PBEsol on rescaled r²SCAN geometries predicts that a freestanding 0.75 nm (110) film of CoSi<sub>2</sub> (cobalt disilicide) (Fm-3m, no. 225) (4-atomic-layer slab, ordered H adsorption on the top side at a coverage of 5 × 10¹⁴ atoms/cm², conduction along [001] at 300 K) (remark: not checked against measurements) has a ballistic conductance per unit width at E − E<sub>F</sub> = -0.2 eV of 4.76 G₀/nm, a ballistic conductance per unit width at E − E<sub>F</sub> = -0.1 eV of 5.25 G₀/nm, a ballistic conductance per unit width at E − E<sub>F</sub> = +0.1 eV of 4.42 G₀/nm and a ballistic conductance per unit width at E − E<sub>F</sub> = +0.2 eV of 3.65 G₀/nm.

DFT-r2SCAN gives a freestanding 0.61 nm (100) film of Al<sub>3</sub>Sc (scandium trialuminide) (Pm-3m, no. 221) (3 atomic layers, Al-terminated on both sides, ordered F adlayer of 6 atoms/nm² on the top surface, T = 300 K, transport along [010]) (remark: not checked against measurements) a ballistic conductance per unit width at E − E<sub>F</sub> = -0.2 eV of 4.48 G₀/nm, a ballistic conductance per unit width at E − E<sub>F</sub> = -0.1 eV of 4.86 G₀/nm, a ballistic conductance per unit width at E − E<sub>F</sub> = +0.1 eV of 5.65 G₀/nm and a ballistic conductance per unit width at E − E<sub>F</sub> = +0.2 eV of 5.24 G₀/nm.

DFT-r2SCAN predicts that a freestanding 1.09 nm (110) film of Ir (iridium) (Fm-3m, no. 225) (8-atomic-layer slab, ordered N adsorption on the top side at a coverage of 9.5 × 10¹⁴ atoms/cm², conduction along [001] at 300 K) (remark: not checked against measurements; the adsorbed layer is unstable against desorbing as molecules) has a ballistic conductance per unit width at E − E<sub>F</sub> = -0.2 eV of 12.9 G₀/nm, a ballistic conductance per unit width at E − E<sub>F</sub> = -0.1 eV of 13.9 G₀/nm, a ballistic conductance per unit width at E − E<sub>F</sub> = +0.1 eV of 13.7 G₀/nm and a ballistic conductance per unit width at E − E<sub>F</sub> = +0.2 eV of 13.5 G₀/nm.

PBEsol on rescaled r²SCAN geometries gives a free-standing 0.67 nm thick (010) film of NiSi (Pnma) (4 atomic layers, with 3.5 N atoms/nm² adsorbed in an ordered layer on the top face, 300 K, current along [100]) (remark: not checked against measurements) a width-normalised Sharvin conductance G<sub>Sh</sub>/W of 3.78 G₀/nm, a ballistic conductance per unit area of 0.439 ×10¹⁵ S/m², a ballistic conductance per area normalized to the bulk value of 0.671, an electrical conductivity normalized to the bulk value for the same constant relaxation time of 0.378 and a ballistic conductance ratio G/G<sub>clean</sub> (same crystallographic direction) of 0.637.

PBEsol on rescaled r²SCAN geometries gives a freestanding 1.14 nm (110) film of NiSi<sub>2</sub> (nickel disilicide) (Fm-3m, no. 225) (6-layer slab at 300 K, current in the [1-10] direction) (remark: not checked against measurements) a width-normalised Sharvin conductance G<sub>Sh</sub>/W of 5.62 G₀/nm, a ballistic conductance per unit area of 0.381 ×10¹⁵ S/m², a ballistic conductance per area normalized to the bulk value of 0.652 and an electrical conductivity normalized to the bulk value for the same constant relaxation time of 0.595.

RPBE on rescaled r²SCAN geometries gives a free-standing 0.91 nm thick (110) film of WSi2 (I4/mmm) (4 atomic layers, 300 K, current along [1-1-1]) (remark: not checked against measurements) a ballistic conductance per unit width at E − E<sub>F</sub> = -0.2 eV of 9.28 G₀/nm, a ballistic conductance per unit width at E − E<sub>F</sub> = -0.1 eV of 8.02 G₀/nm, a ballistic conductance per unit width at E − E<sub>F</sub> = +0.1 eV of 5.69 G₀/nm and a ballistic conductance per unit width at E − E<sub>F</sub> = +0.2 eV of 5.54 G₀/nm.

PBEsol on rescaled r²SCAN geometries predicts that a free-standing 0.67 nm thick (110) film of Rh (Fm-3m) (5 atomic layers, with 9.8 F atoms/nm² adsorbed in an ordered layer on the top face, 300 K, current along [1-10]) (remark: not checked against measurements; functionals differ widely on its moments) has a width-normalised Sharvin conductance G<sub>Sh</sub>/W of 14.7 G₀/nm, a ballistic conductance per unit area of 1.70 ×10¹⁵ S/m², a ballistic conductance per area normalized to the bulk value of 0.730, an electrical conductivity normalized to the bulk value for the same constant relaxation time of 0.437 and a ballistic conductance ratio G/G<sub>clean</sub> (same crystallographic direction) of 0.913.

RPBE on rescaled r²SCAN geometries predicts that a free-standing 0.78 nm thick (111) film of RuAl (Pm-3m) (9 atomic layers, both faces Al-terminated, with 6.5 N atoms/nm² adsorbed in an ordered layer on the top face, 300 K, current along [1-21]) (remark: not checked against measurements) has a width-normalised Sharvin conductance G<sub>Sh</sub>/W of 4.29 G₀/nm, a ballistic conductance per unit area of 0.424 ×10¹⁵ S/m², a ballistic conductance per area normalized to the bulk value of 0.318, an electrical conductivity normalized to the bulk value for the same constant relaxation time of 0.166 and a ballistic conductance ratio G/G<sub>clean</sub> (same crystallographic direction) of 0.822.

PBEsol + non-self-consistent spin-orbit coupling on rescaled r²SCAN geometries gives a freestanding 1.18 nm (001) film of NbAs (niobium monoarsenide) (I4<sub>1</sub>md, no. 109) (asymmetric slab of 8 atomic layers, ordered N adlayer (8.3 atoms/nm²) on the Nb-terminated top surface, 300 K, transport along the higher-conductivity in-plane <100> direction) (remark: not checked against measurements) a ballistic conductance per unit width at E − E<sub>F</sub> = -0.2 eV of 8.07 G₀/nm, a ballistic conductance per unit width at E − E<sub>F</sub> = -0.1 eV of 8.05 G₀/nm, a ballistic conductance per unit width at E − E<sub>F</sub> = +0.1 eV of 5.12 G₀/nm and a ballistic conductance per unit width at E − E<sub>F</sub> = +0.2 eV of 4.53 G₀/nm.

DFT-r2SCAN gives a freestanding 2.95 nm (110) film of RhAl (rhodium aluminide) (Pm-3m, no. 221) (14-layer slab at 300 K, current in the [1-10] direction) (remark: not checked against measurements) a width-normalised Sharvin conductance G<sub>Sh</sub>/W of 13.6 G₀/nm, a ballistic conductance per unit area of 0.358 ×10¹⁵ S/m², a ballistic conductance per area normalized to the bulk value of 0.871 and an electrical conductivity normalized to the bulk value for the same constant relaxation time of 0.764.

RPBE on rescaled r²SCAN geometries gives a free-standing 1.11 nm thick (0001) film of MoP (P-6m2) (7 atomic layers, both faces Mo-terminated, with 5.5 H atoms/nm² adsorbed in an ordered layer on the top face, 300 K, current along [1-100]) (remark: not checked against measurements) a ballistic conductance per unit width at E − E<sub>F</sub> = -0.2 eV of 9.79 G₀/nm, a ballistic conductance per unit width at E − E<sub>F</sub> = -0.1 eV of 9.74 G₀/nm, a ballistic conductance per unit width at E − E<sub>F</sub> = +0.1 eV of 8.95 G₀/nm and a ballistic conductance per unit width at E − E<sub>F</sub> = +0.2 eV of 8.34 G₀/nm.

PBEsol on rescaled r²SCAN geometries predicts that a freestanding 0.32 nm (001) film of RhSi (rhodium monosilicide) (Pnma, no. 62) (atomic layers: 4, termination: Si on Rh (both faces), unrelaxed first interlayer spacing: 0.93 Å, temperature: 300 K, current direction: [100]) (remark: not checked against measurements; the relaxation wasn't fully converged; functionals differ widely on its moments) has a ballistic conductance per unit width at E − E<sub>F</sub> = -0.2 eV of 2.06 G₀/nm, a ballistic conductance per unit width at E − E<sub>F</sub> = -0.1 eV of 3.83 G₀/nm, a ballistic conductance per unit width at E − E<sub>F</sub> = +0.1 eV of 4.55 G₀/nm and a ballistic conductance per unit width at E − E<sub>F</sub> = +0.2 eV of 3.75 G₀/nm.

RPBE on rescaled r²SCAN geometries predicts that a free-standing 1.43 nm thick (111) film of Au (Fm-3m) (6 atomic layers, 300 K, current along [10-1]) (remark: not checked against measurements) has a ballistic conductance per unit width at E − E<sub>F</sub> = -0.2 eV of 16.2 G₀/nm, a ballistic conductance per unit width at E − E<sub>F</sub> = -0.1 eV of 16.5 G₀/nm, a ballistic conductance per unit width at E − E<sub>F</sub> = +0.1 eV of 16.6 G₀/nm and a ballistic conductance per unit width at E − E<sub>F</sub> = +0.2 eV of 16.8 G₀/nm.

PBEsol on rescaled r²SCAN geometries gives a free-standing 1.78 nm thick (101) film of MoSi2 (I4/mmm) (18 atomic layers, both faces Si-terminated and cut 0.99 Å above the next Mo layer, 300 K, current along [1-1-1]) (remark: not checked against measurements) a width-normalised Sharvin conductance G<sub>Sh</sub>/W of 7.08 G₀/nm, a ballistic conductance per unit area of 0.309 ×10¹⁵ S/m², a ballistic conductance per area normalized to the bulk value of 1.99 and an electrical conductivity normalized to the bulk value for the same constant relaxation time of 1.09.

PBEsol + non-self-consistent spin-orbit coupling on rescaled r²SCAN geometries predicts that a free-standing 1.06 nm thick (110) film of IrAl (Pm-3m) (5 atomic layers, with 7.9 O atoms/nm² adsorbed in an ordered layer on the top face, 300 K, current along [1-10]) (remark: not checked against measurements) has a ballistic conductance per unit width at E − E<sub>F</sub> = -0.2 eV of 3.97 G₀/nm, a ballistic conductance per unit width at E − E<sub>F</sub> = -0.1 eV of 3.99 G₀/nm, a ballistic conductance per unit width at E − E<sub>F</sub> = +0.1 eV of 3.65 G₀/nm and a ballistic conductance per unit width at E − E<sub>F</sub> = +0.2 eV of 3.63 G₀/nm.

DFT-r2SCAN predicts that a freestanding 0.4 nm (100) film of Al (aluminium) (Fm-3m, no. 225) (2-layer slab at 300 K, current in the [011] direction) (remark: not checked against measurements) has a ballistic conductance per unit width at E − E<sub>F</sub> = -0.2 eV of 8.56 G₀/nm, a ballistic conductance per unit width at E − E<sub>F</sub> = -0.1 eV of 8.59 G₀/nm, a ballistic conductance per unit width at E − E<sub>F</sub> = +0.1 eV of 8.66 G₀/nm and a ballistic conductance per unit width at E − E<sub>F</sub> = +0.2 eV of 8.67 G₀/nm.

DFT-r2SCAN predicts that a free-standing 2.83 nm thick (110) film of CuAl2 (I4/mcm) (27 atomic layers, both faces Al-terminated and cut 0.77 Å above the next Cu layer, 300 K, current along [001]) (remark: not checked against measurements) has a width-normalised Sharvin conductance G<sub>Sh</sub>/W of 36.4 G₀/nm, a ballistic conductance per unit area of 0.997 ×10¹⁵ S/m², a ballistic conductance per area normalized to the bulk value of 0.894 and an electrical conductivity normalized to the bulk value for the same constant relaxation time of 0.784.

RPBE on rescaled r²SCAN geometries gives a freestanding 0.74 nm (111) film of NiAl (nickel monoaluminide) (Pm-3m, no. 221) (9 atomic layers, Al-terminated on both sides, ordered N adlayer of 7.1 atoms/nm² on the top surface, T = 300 K, transport along [1-21]) (remark: not checked against measurements) a width-normalised Sharvin conductance G<sub>Sh</sub>/W of 6.62 G₀/nm, a ballistic conductance per unit area of 0.677 ×10¹⁵ S/m², a ballistic conductance per area normalized to the bulk value of 0.667, an electrical conductivity normalized to the bulk value for the same constant relaxation time of 0.400 and a ballistic conductance ratio G/G<sub>clean</sub> (same crystallographic direction) of 0.673.

RPBE on rescaled r²SCAN geometries predicts that a freestanding 0.23 nm (111) film of TiAl (titanium monoaluminide) (P4/mmm, no. 123) (1 monolayer, T = 300 K, current in the [1-10] direction, Miller indices based on the 4-atom cell) (remark: not checked against measurements) has a width-normalised Sharvin conductance G<sub>Sh</sub>/W of 3.98 G₀/nm, a ballistic conductance per unit area of 1.32 ×10¹⁵ S/m², a ballistic conductance per area normalized to the bulk value of 1.57, an electrical conductivity normalized to the bulk value for the same constant relaxation time of 1.82 and a majority-spin ballistic conductance fraction G<sub>maj</sub>/(G<sub>maj</sub> + G<sub>min</sub>) of 57 %.

PBEsol + non-self-consistent spin-orbit coupling on rescaled r²SCAN geometries predicts that a freestanding 0.7 nm (10-10) film of Ru (elemental ruthenium) (P6<sub>3</sub>/mmc, no. 194) (conduction along [0001] at 300 K, 6 layers of atoms, each face ending in Ru and cut 0.78 Å above the layer beneath) (remark: not checked against measurements; functionals differ widely on its moments) has a width-normalised Sharvin conductance G<sub>Sh</sub>/W of 12.0 G₀/nm, a ballistic conductance per unit area of 1.33 ×10¹⁵ S/m², a ballistic conductance per area normalized to the bulk value of 0.798 and an electrical conductivity normalized to the bulk value for the same constant relaxation time of 0.363.

RPBE on rescaled r²SCAN geometries predicts that a freestanding 1.07 nm (001) film of TiSi<sub>2</sub> (titanium disilicide) (Fddd, no. 70) (a < b < c setting, 5 atomic planes, 300 K, I ∥ [100]) (remark: not checked against measurements; functionals differ widely on its moments) has a width-normalised Sharvin conductance G<sub>Sh</sub>/W of 6.44 G₀/nm, a ballistic conductance per unit area of 0.464 ×10¹⁵ S/m², a ballistic conductance per area normalized to the bulk value of 0.701 and an electrical conductivity normalized to the bulk value for the same constant relaxation time of 0.450.

DFT-r2SCAN gives a freestanding 2.16 nm (0001) film of TaN (tantalum(III) nitride) (P-6m2, no. 187) (15 atomic layers thick, Ta-terminated top and bottom, current in the [11-20] direction at 300 K) (remark: not checked against measurements; magnetic here, unlike the bulk, perhaps spuriously; functionals differ widely on its moments; another spin state competes) a ballistic conductance per unit width at E − E<sub>F</sub> = -0.2 eV of 10.4 G₀/nm, a ballistic conductance per unit width at E − E<sub>F</sub> = -0.1 eV of 8.58 G₀/nm, a ballistic conductance per unit width at E − E<sub>F</sub> = +0.1 eV of 5.97 G₀/nm and a ballistic conductance per unit width at E − E<sub>F</sub> = +0.2 eV of 5.37 G₀/nm.

RPBE on rescaled r²SCAN geometries predicts that a freestanding 0.66 nm (0001) film of NbSi<sub>2</sub> (niobium disilicide) (P6<sub>2</sub>22, no. 180) (3-layer slab at 300 K, current in the [10-10] direction) (remark: not checked against measurements) has a width-normalised Sharvin conductance G<sub>Sh</sub>/W of 4.74 G₀/nm, a ballistic conductance per unit area of 0.553 ×10¹⁵ S/m², a ballistic conductance per area normalized to the bulk value of 1.62 and an electrical conductivity normalized to the bulk value for the same constant relaxation time of 1.34.

RPBE on rescaled PBEsol geometries predicts that a freestanding 3.99 nm (110) film of CoAl (cobalt monoaluminide) (Pm-3m, no. 221) (20-layer slab at 300 K, current in the [1-10] direction) (remark: not checked against measurements) has a ballistic conductance per unit width at E − E<sub>F</sub> = -0.2 eV of 18.7 G₀/nm, a ballistic conductance per unit width at E − E<sub>F</sub> = -0.1 eV of 18.1 G₀/nm, a ballistic conductance per unit width at E − E<sub>F</sub> = +0.1 eV of 23.1 G₀/nm and a ballistic conductance per unit width at E − E<sub>F</sub> = +0.2 eV of 29.9 G₀/nm.